Calculated properties

rev-vdW-DF2 run on Langmuir–Hinshelwood step MoO2Cl2* + Al* → MoO2Cl* + AlCl* on the (321) surface of Mo precovered with 5.4 Al per nm², surface cell area 1.11 nm² finished: Mo-Cl distance in the transition state (breaking bond) = 3.46 Å, Cl-Al distance in the transition state (forming bond) = 2.79 Å, magnitude of the transition state's imaginary frequency (rigid slab) = 129 cm-1, net Bader charge on the adsorbate in the transition state = -3.01 e, zero-point correction to the forward barrier = -0.02 eV